Simulation summary

At the MACE-MPA-0 (machine-learned potential) level, CuScSe<sub>2</sub> (P-42<sub>1</sub>m, tetragonal) shows a formation enthalpy of -1.1 eV atom⁻¹.
At the DFT-r2SCAN level, SrScSn (P4/nmm) shows a ρλ product along [001] of 28.75 10⁻¹⁶ Ω m².